Calculated properties

* bilayer of MoSSe (S-Mo-Se from the bottom) with its upper layer shifted 5/12 of the cell's long diagonal from AbA AbA stacking, sites lettered from the bottom, anions in capitals, AbA BcB is at 1/3: r2SCAN+rVV10 (remark: not checked against measurements) ΔE_tot w.r.t. AbA BcB stacking 9.55 meV per unit cell, vertical separation between the closest atomic planes of neighboring layers 3.231 Å, electrostatic potential difference (vacuum above minus vacuum below) 1358.7 mV
* bilayer of H-MoSTe (Te-Mo-S from the bottom) on WSe2 in AbA AbA stacking, atomic planes listed from the bottom, A/B/C for anions, layers strained to share one in-plane unit cell: DFT (LDA) (remark: not checked against measurements) ΔE_tot w.r.t. AbA BcB stacking 62.01 meV per unit cell, vertical separation between the closest atomic planes of neighboring layers 3.991 Å, electrostatic potential difference (vacuum above minus vacuum below) -1356.2 mV
* a parallel bilayer of H-MoTe2 midway between AbA BcB and AbA CaC stacking, at +2% biaxial strain, sites lettered from the bottom, anions in capitals: rev-vdW-DF2 (remark: not checked against measurements; sensitive to the choice of valence shells) ΔE_tot w.r.t. AbA BcB stacking 25.09 meV per unit cell, vertical separation between the closest atomic planes of neighboring layers 3.544 Å
* bilayer of WSSe (Se-W-S from the bottom) on WSe2 in AbA AbA stacking, atomic planes listed from the bottom, A/B/C for anions, layers strained to share one in-plane unit cell: r2SCAN+rVV10 (remark: not checked against measurements) ΔE_tot w.r.t. AbA BcB stacking 65.49 meV per unit cell, vertical separation between the closest atomic planes of neighboring layers 3.878 Å, electrostatic potential difference (vacuum above minus vacuum below) -698.0 mV
* parallel-stacked bilayer MoS₂ at the midpoint of the sliding path from AbA BcB to AbA CaC, with -1% biaxial strain applied, stacking notation starts at the bottom, capitals mark anions: HSE06-D3(BJ) on r2SCAN+rVV10 geometries (remark: not checked against measurements; sensitive to the layer spacing, which this method didn't relax) ΔE_tot w.r.t. AbA BcB stacking 24.59 meV per unit cell
* a bilayer of WSSe (S-W-Se from the bottom) on WSSe (Se-W-S from the bottom) midway between AbA BcB and AbA CaC stacking, sites lettered from the bottom, anions in capitals: HSE06-D3(BJ) on r2SCAN+rVV10 geometries (remark: not checked against measurements; sensitive to the layer spacing, which this method didn't relax) ΔE_tot w.r.t. AbA BcB stacking 26.43 meV per unit cell
* bilayer of WSSe (S-W-Se from the bottom) on MoSe2 in AbA AbA stacking, atomic planes listed from the bottom, A/B/C for anions, layers strained to share one in-plane unit cell: HSE06-D3(BJ) on r2SCAN+rVV10 geometries (remark: not checked against measurements; sensitive to the layer spacing, which this method didn't relax) ΔE_tot w.r.t. AbA BcB stacking 137.59 meV per unit cell
* bilayer of WSSe (Se-W-S from the bottom) on MoSSe (Se-Mo-S from the bottom) in AbA CaC stacking, atomic planes listed from the bottom, A/B/C for anions, layers strained to share one in-plane unit cell: optB86b-vdW (remark: not checked against measurements; sensitive to the choice of valence shells) ΔE_tot w.r.t. AbA BcB stacking -8.36 meV per unit cell, vertical separation between the closest atomic planes of neighboring layers 3.082 Å
* a parallel bilayer of H-WTe2 on H-MoTe2 midway between AbA BcB and AbA CaC stacking, sites lettered from the bottom, anions in capitals, strained to a common lattice: r2SCAN+rVV10 (remark: not checked against measurements) ΔE_tot w.r.t. AbA BcB stacking 17.13 meV per unit cell, vertical separation between the closest atomic planes of neighboring layers 3.715 Å, electrostatic potential difference (vacuum above minus vacuum below) 31.7 mV
* parallel-stacked bilayer MoSe₂ at the midpoint of the sliding path from AbA BcB to AbA CaC, with -1% biaxial strain applied, stacking notation starts at the bottom, capitals mark anions: HSE06-D3(BJ) on r2SCAN+rVV10 geometries (remark: not checked against measurements; sensitive to the layer spacing, which this method didn't relax) ΔE_tot w.r.t. AbA BcB stacking 29.19 meV per unit cell
* parallel-stacked bilayer WSe₂ at the midpoint of the sliding path from AbA BcB to AbA CaC, with -4% biaxial strain applied, stacking notation starts at the bottom, capitals mark anions: DFT (LDA) (remark: not checked against measurements) ΔE_tot w.r.t. AbA BcB stacking 14.90 meV per unit cell, vertical separation between the closest atomic planes of neighboring layers 3.290 Å
* bilayer of MoSSe (Se-Mo-S from the bottom) on MoSe2 in AbA AbA stacking, atomic planes listed from the bottom, A/B/C for anions, layers strained to share one in-plane unit cell: optB86b-vdW (remark: not checked against measurements; sensitive to the choice of valence shells) ΔE_tot w.r.t. AbA BcB stacking 69.68 meV per unit cell, vertical separation between the closest atomic planes of neighboring layers 3.798 Å
* a parallel bilayer of WS2 with its upper layer shifted 1/6 of the cell's long diagonal from AbA AbA stacking, sites lettered from the bottom, anions in capitals, AbA BcB is at 1/3: r2SCAN+rVV10 (remark: not checked against measurements) ΔE_tot w.r.t. AbA BcB stacking 41.28 meV per unit cell, vertical separation between the closest atomic planes of neighboring layers 3.474 Å, electrostatic potential difference (vacuum above minus vacuum below) -8.7 mV
* AbA-CaC-stacked bilayer of Janus H-WSTe (S-W-Te, bottom to top) on WSe₂, atomic planes listed from the bottom, A/B/C for anions, layers strained to share one in-plane unit cell: optB86b-vdW (remark: not checked against measurements; sensitive to the choice of valence shells) ΔE_tot w.r.t. AbA BcB stacking 7.71 meV per unit cell, vertical separation between the closest atomic planes of neighboring layers 3.103 Å
* parallel bilayer of WS2 on MoS2 with its upper layer shifted 5/12 of the cell's long diagonal from AbA AbA stacking, sites lettered from the bottom, anions in capitals, strained to a common lattice, AbA BcB is at 1/3: r2SCAN+rVV10 (remark: not checked against measurements) ΔE_tot w.r.t. AbA BcB stacking 7.90 meV per unit cell, vertical separation between the closest atomic planes of neighboring layers 3.184 Å, electrostatic potential difference (vacuum above minus vacuum below) -5.0 mV